DFT results

With PET-MAD-S 1.6 (machine-learned potential), we obtain for trigonal Au₃InBi₄ (P3̄m1) a bulk modulus of 63 GPa.
Calculations on β-BeO with HSE06@PBE yield a calculated band gap of 9.05 eV. When BeO (wurtzite, P63mc) is measured, the band gap is 10.59 eV.
With DFT-PBEsol, we obtain for tetragonal Zr₂CN (P4/mmm) an energy of formation of -1.50 eV per atom.
Calculations on cubic Li₃Au (Fm3̄m) with PET-MAD-S 1.6 (machine-learned potential) (remark: without LO-TO splitting) yield a top optical phonon of 384 cm⁻¹.
With DFT-PBEsol, we obtain for MgO (Fm-3m) (+1.2% biaxial strain in the (001) plane) a calculated band gap of 4.18 eV. Measurements on unstrained MgO (magnesia, Fm-3m) find a band gap of 7.8 eV.
Calculations on trigonal Pt₄CoAl₃ (P3m1) with DFT-PBEsol yield a volume of 14.2 Å³ per atom.
Calculations on tetragonal perovskite SrTaNO₂ (ε_biax = +3% in the (100) plane) with PET-OMat-S (machine-learned potential) yield a volume of 13.8 Å³ per atom.
With SevenNet-0+D3(BJ) (machine-learned potential), we obtain for triclinic H₁₂CuPbN₂O₆ (P1̄) (remark: without LO-TO splitting) a top optical phonon of 3448 cm⁻¹.